Calculated properties

1. the aqueous cleavage of the Si-Si bond of SiF3-SiH3 (a cluster model of silicon) by water (helped by NH3), 3 further explicit waters, etchant at 1 mol/L, associative path: PBE0-D3(BJ)/SMD//B3LYP-D4 (remark: this method missed its lab check; the change with temperature is unreliable) log10 of the Eyring rate per bond in s⁻¹ (80 °C, 1 mol/L of etchant) 2.2
2. oxidative attack of aqueous HO2⁻ on the Ge–Si bond of the Ge(OH)2F–SiH3 cluster model of SiGe, 3 extra explicit H2O, [etchant] = 1 M, multistep oxidation pathway: LC-ωPBE-D3(BJ)/SMD//B3LYP-D4 (remark: this method missed its lab check; the change with temperature is unreliable; another path, with a much lower barrier, may be taken instead; ωB97M-V's barriers for Ge and SiGe are far above those from measured etch rates) log10 of the Eyring rate per bond in s⁻¹ (80 °C, 1 mol/L of etchant) 5.3
3. aqueous cleavage of the Si-O bond of Si(OSi(OH)3)(OH)2-OSi(OH)3 (a cluster model of SiO2) by water (helped by H3PO4), 1 M etchant, 3 more waters treated explicitly, associative channel: ωB97M-V/C-PCM//B3LYP-D4 (remark: this method missed its lab check; the change with temperature is unreliable) log10 of the Eyring rate per bond in s⁻¹ (80 °C, 1 mol/L of etchant) -0.9, log10 of the Eyring rate per bond in s⁻¹ (160 °C, 1 mol/L of etchant) -0.8
4. breaking of the silicon-silicon bond in SiF3-SiH2F (a molecular model of silicon) by the HF2⁻ ion in water, 1 M etchant, 3 more waters treated explicitly, associative channel: ωB97M-V/C-PCM//B3LYP-D4 (remark: this method missed its lab check; the change with temperature is unreliable) log10 of the Eyring rate per bond in s⁻¹ (80 °C, 1 mol/L of etchant) 3.8
5. tin-oxo resist model compound Sn(CH3)2(OH)-OSn(OH)2CH3 undergoing Sn–O cleavage by HF in aqueous medium, pathway with the entering group first bound to the metal, at 1 M etchant with 3 more explicit waters: ωB97M-V/C-PCM//B3LYP-D4 (remark: this method missed its lab check; the change with temperature is unreliable; the metal has fewer neighbors than in many solids, so may react far more easily than its film; the metal may hold too few waters; ωB97M-V's barriers on metals are below measured ones; forms with a further bridge, which can be much lower, were left out) log10 of the Eyring rate per bond in s⁻¹ (80 °C, 1 mol/L of etchant) 7.7
6. the aqueous cleavage of the Ge-Ge bond of GeH(GeH3)2-GeH3 (a cluster model of germanium) by HF with H3O⁺, 3 further explicit waters, etchant at 1 mol/L, its parts already together, dissociative path: r2SCAN-D4/SMD//B3LYP-D4 (remark: this method missed its lab check; the change with temperature is unreliable; ωB97M-V's barriers for Ge and SiGe are far above those from measured etch rates) log10 of the Eyring rate per bond in s⁻¹ (80 °C, 1 mol/L of preassociated etchant) -12.9
7. the aqueous cleavage of the Si-O bond of Si(OH)3-OH by water (helped by NH3), 3 further explicit waters, etchant at 1 mol/L, associative path: ωB97M-V/C-PCM//B3LYP-D4 (remark: this method missed its lab check; the change with temperature is unreliable) log10 of the Eyring rate per bond in s⁻¹ (80 °C, 1 mol/L of etchant) 2.3
8. H3PO4-mediated Si–O bond hydrolysis in Si(OH)3–OSi(OH)F2 (SiO2 cluster model) in water, 1 M etchant, 3 more waters treated explicitly, associative channel: PBE0-D3(BJ)/SMD//B3LYP-D4 (remark: this method missed its lab check) log10 of the Eyring rate per bond in s⁻¹ (25 °C, 1 mol/L of etchant) 0.1
9. rupture of the Si–N linkage upon OH⁻ attack on SiF3–N(SiH3)2 (a molecular model of silicon nitride) in aqueous media, etchant at 1 mol/L, no additional explicit waters, associative path: DLPNO-CCSD(T)/CBS//B3LYP-D4 plus ωB97M-V/SMD solvation (remark: this method missed its lab check; the change with temperature is unreliable; with so few waters the barrier may be far off; ωB97M-V's Si-N barriers are far below those from measured etch rates) log10 of the Eyring rate per bond in s⁻¹ (80 °C, 1 mol/L of etchant) -1.1
10. oxidative attack of aqueous HO2⁻ on the Si–Ge bond of the SiH2(GeH3)–GeH3 cluster model of SiGe, etchant conc. 1 M, multistep oxidation, 0 extra explicit H2O: LC-ωPBE-D3(BJ)/SMD//B3LYP-D4 (remark: this method missed its lab check; the change with temperature is unreliable; another path, with a much lower barrier, may be taken instead; with so few waters the barrier may be far off; ωB97M-V's barriers for Ge and SiGe are far above those from measured etch rates) log10 of the Eyring rate per bond in s⁻¹ (80 °C, 1 mol/L of etchant) 5.5
11. acidic Si–O hydrolysis (cluster: Si(OH)F2-OSiH3, model for: SiO2, etchant: aq. H3O⁺), 1 M etchant, 6 more waters treated explicitly, associative channel: LC-ωPBE-D3(BJ)/SMD//B3LYP-D4 (remark: this method missed its lab check; the change with temperature is unreliable; probably too high, as the hydronium must stay beside the bond) log10 of the Eyring rate per bond in s⁻¹ (80 °C, 1 mol/L of etchant) 2.0, log10 of the Eyring rate per bond in s⁻¹ (160 °C, 1 mol/L of etchant) 2.0
12. neutral hydrolysis of the Si–O bond in the Hf silicate model cluster SiF3-OHf(OH)3 in water, in neat water with 3 additional explicit waters, associative route: LC-ωPBE-D3(BJ)/SMD//B3LYP-D4 (remark: this method missed its lab check; the change with temperature is unreliable; the metal has fewer neighbors than in many solids, so may react far more easily than its film; the metal may hold too few waters; forms with a further bridge, which can be much lower, were left out) log10 of the Eyring rate per bond in s⁻¹ (80 °C, in pure water) 5.7, log10 of the Eyring rate per bond in s⁻¹ (160 °C, in pure water) 6.9
13. breaking of the Si-N bond of Si(SiH3)2(NH2)-NHSiH3 by H3PO4 in water (silicon-rich nitride cluster model), 1 M etchant, 3 more waters treated explicitly, associative channel: ωB97M-V/C-PCM//B3LYP-D4 (remark: this method missed its lab check; the change with temperature is unreliable; rough, as its top isn't a saddle; ωB97M-V's Si-N barriers are far below those from measured etch rates) log10 of the Eyring rate per bond in s⁻¹ (80 °C, 1 mol/L of etchant) 7.2, log10 of the Eyring rate per bond in s⁻¹ (160 °C, 1 mol/L of etchant) 6.4
14. oxidative attack of aqueous HO2⁻ on the Si–Ge bond of the Si(GeH3)(SiH3)(OH)–GeH3 cluster model of SiGe, 3 extra explicit H2O, [etchant] = 1 M, multistep oxidation pathway: LC-ωPBE-D3(BJ)/SMD//B3LYP-D4 (remark: this method missed its lab check; the change with temperature is unreliable; ωB97M-V's barriers for Ge and SiGe are far above those from measured etch rates) log10 of the Eyring rate per bond in s⁻¹ (80 °C, 1 mol/L of etchant) 4.2
15. aqueous-phase reaction Si(CF3)(OH)2-OSiH3 + HF + H3O⁺ breaking the Si-O bond (cluster model of a low-k film or silane monolayer), associative mechanism, 3 additional explicit waters, preformed etchant complex at 1 mol/L: LC-ωPBE-D3(BJ)/SMD//B3LYP-D4 (remark: this method missed its lab check; the change with temperature is unreliable) log10 of the Eyring rate per bond in s⁻¹ (80 °C, 1 mol/L of preassociated etchant) 4.7
16. the aqueous cleavage of the Si-O bond of Si(OH)3-OSn(OH)3 (a cluster model of a silicate of Sn) by water (helped by H3PO4), 3 further explicit waters, etchant at 1 mol/L, associative path: LC-ωPBE-D3(BJ)/SMD//B3LYP-D4 (remark: this method missed its lab check; the change with temperature is unreliable; the metal has fewer neighbors than in many solids, so may react far more easily than its film; the metal may hold too few waters; forms with a further bridge, which can be much lower, were left out) log10 of the Eyring rate per bond in s⁻¹ (80 °C, 1 mol/L of etchant) 1.5, log10 of the Eyring rate per bond in s⁻¹ (160 °C, 1 mol/L of etchant) 3.5